DFT results

We ran RPBE on r2SCAN geometries on K impurity in rhodium aluminide (Pm3̄m) (chemical-potential range limited by precipitation of the pure elements or by vacancies forming spontaneously, without other compounds as competing phases) (remark: the same calculation in r2SCAN missed its lab check; may not be converged with the cell's size; this route is in doubt) and found that its equilibrium activation energy of diffusion by Rh vacancies, from its most stable site (Rh-rich) is 7.41 eV and its equilibrium activation energy of diffusion by Rh vacancies, from its most stable site (Al-rich) is 2.72 eV.